We ran HSE06 on Ag4Hg5Al [P4/mmm] (remark: doubtful: it includes the strain energy of another functional's geometry) and found that its formation energy from the elements is 0.05 eV/atom.
We ran PBEsol+D3(BJ) on N [C2/m] (at 0.5 GPa) (remark: doubtful) and found that its harmonic mean of the directional hole effective masses is 4.108 m0.
We ran r2SCAN on Co3NP [Cmcm] and found that its V/N is 9.5 Å³/atom.
We ran PBEsol on In2Al5As4Sb3 [R3m] and found that its formation energy from the elements is -0.21 eV/atom.
When UCo2Ni2Sn [Imm2] (+2.4% biaxial strain in the (100) plane) is calculated with PBEsol, the energy difference ΔE with respect to the unstrained lattice is 11.79 meV atom⁻¹ and the mean in-plane stress (negative in compression) is 5.688 GPa.
When BaInVF6 [P312] is calculated with HSE06, the largest local magnetic moment (spin contribution) is 1.867 Bohr magnetons.
When Y2NiSnO6 [P4/mmm] is calculated with PBEsol, the V/N is 11.9 Å³/atom.
We ran r2SCAN on Pt2NiCuAl6 [P3m1] and found that its DOS within ~0.2 eV of EF is 0.187 states/eV per atom.
When La2Au6Tl [P-3m1] (on the lattice of La2Au6Al) is calculated with HSE06, the DOS within ~0.2 eV of EF is 0.356 states/eV per atom, the GH is 19.69 GPa, the aggregate Young's modulus Y (VRH) is 55.90 GPa, the C11 is 132.7 GPa, the C12 is 95.99 GPa and the C13 is 111.2 GPa.
When Y2NiZn [P21/m] (-0.8% uniaxial strain along [001]) is calculated with MACE-MPA-0 (machine-learned potential), the V/N is 21.7 Å³/atom.
When Mg2OS [I-42d] is calculated with HSE06, the theoretical min. direct gap is 3.926 eV.
We ran r2SCAN on MoB3 [R-3m] and found that its DOS within ~0.2 eV of EF is 0.251 states/eV per atom.